Calculated properties

TlVO(SO4)2 in P212121, Cr at the vanadium position
functional: r2SCAN with HSE06 band edges
transition level above valence band (+1/0): 0.47 eV

Ti2VAuN in P4/mmm
functional: r2SCAN meta-GGA
remark: With all its spins parallel, the crystal lies 97 meV per spin above this order in r2SCAN, which is far more than in the model. So its spins don't follow the model, and none of these values can be relied on
mean spins with what they induce (V): 3.14 μB

Nb2Co2GaSb in I-42d
functional: GW (G0W0@r2SCAN)
calculated least direct gap: 1.02 eV
calculated band gap with spin-orbit coupling: 1.00 eV
calculated least direct gap with spin-orbit coupling: 1.00 eV

Ca2Ir2Sn2B in C2/m
functional: r2SCAN meta-GGA
field gradient Vzz (Ir): 5.74 ×10²¹ V/m²
field gradient's asymmetry (Ir): 0.22

TaPtS5 in Cmcm
functional: r2SCAN + spin-orbit coupling
remark: The undoped crystal's own electrons and holes change the coefficient by 10 μV/K or more up to 10²⁰ per cm³ at 300 K, up to 10²¹ at 600 K and up to 10²¹ at 900 K, and the second set's often at heavier doping and lower temperature too. Those values hang on the overlap, and on giving electrons and holes the same relaxation time. r2SCAN can close a real gap. HSE06 gives these bands no gap
undoped Seebeck coefficient (a, 600 K): 0 μV/K
undoped Seebeck coefficient (a, 900 K): 0 μV/K

GaN with an a-Ba0.6Ca0.4O overlayer
functional: r2SCAN meta-GGA
remark: a learned potential made the glass
insulator density: 4.519 g/cm³
insulator's optical permittivity: 3.579

Li7TaO6 in R3, W at the Ta position, in the growth that favours it most
functional: r2SCAN with HSE06 band edges
formation energy with Fermi level at valence band top (charge +1): -3.13 eV
formation energy with Fermi level at valence band top (charge 0): 0.89 eV
formation energy with Fermi level at valence band top (charge -1): 5.76 eV
formation energy with Fermi level at valence band top (charge -2): 11.69 eV

YbVO4 in I41/amd
functional: r2SCAN meta-GGA
net magnetic moment: 0.2 μB per atom

BiInS2 in C2/c, electrons
functional: r2SCAN + spin-orbit coupling
remark: The undoped crystal's own electrons and holes change the coefficient by 10 μV/K or more up to 10²¹ per cm³ at 300 K, up to 10²¹ at 600 K and up to 10²¹ at 900 K, and the second set's often at heavier doping and lower temperature too. Those values hang on the overlap, and on giving electrons and holes the same relaxation time. r2SCAN can close a real gap. HSE06 gives these bands no gap
Seebeck coefficient at 900 K (doping 1e+21 per cm³): 0 μV/K

Ni(O2)F in C2221
functional: r2SCAN+U
rms displacement at 298 K (Ni, a): 0.103 Å
rms displacement at 298 K (Ni, b): 0.073 Å
rms displacement at 298 K (Ni, c): 0.081 Å
rms displacement at 298 K (O, a): 0.098 Å
rms displacement at 298 K (O, b): 0.079 Å
rms displacement at 298 K (O, c): 0.090 Å

Cu5Au in Amm2, recoil-free γ-ray resonance absorption by gold-197
functional: r2SCAN meta-GGA
quadrupole splitting (Au): -1.08 mm/s
field gradient Vzz (Au): -10.2 ×10²¹ V/m²
field gradient's asymmetry (Au): 0.00

C14 MgCo2 in P63/mmc
functional: DFT (PBEsol)
resistivity at 300 K (a): 14 μΩ cm
resistivity at 300 K (c): 20 μΩ cm

(NH4)2NaVF6 in C2/m
functional: r2SCAN + spin-orbit coupling
magnetic anisotropy constant: 0.0002 MJ/m³
magnetic anisotropy energy: 0.0001 meV per magnetic atom

gold(I) fluoride in P21/m, recoil-free γ-ray resonance absorption by gold-197
functional: r2SCAN+rVV10
quadrupole splitting (Au): 0.41 mm/s
field gradient Vzz (Au): 3.89 ×10²¹ V/m²
field gradient's asymmetry (Au): 0.11

La3PtCu3 in Imm2
functional: r2SCAN meta-GGA
field gradient Vzz (Pt): 26.0 ×10²¹ V/m²
field gradient's asymmetry (Pt): 0.38

V4Ru3Pt2 in C2/m
functional: r2SCAN + spin-orbit coupling
orbital moments (spins along [0.82 0 1], Pt): -0.004 μB
orbital moments (spins along b, Pt): -0.010 μB